Calculated properties

| formula | case | method | remark | solution energy (taking up HF and NH3 and giving off H2O) [eV per N] | change in vacuum-level discontinuity on dopant incorporation (surface near the dopants minus remote surface) [eV] |
|---|---|---|---|---|---|
| isolated slab with 6 metal-atom layers built from bulk P42/nmc HfO₂ in the (101) orientation | indexed on a 3.6 × 3.6 × 5.2 Å cell, bare, doped with 1 N for O and 1 F for O per 45 Å² cell, dopants in the outermost cation layer | LDA on r2SCAN+rVV10 geometries | not checked against measurements; the doped film is only metastable | 0.991 | -0.26 |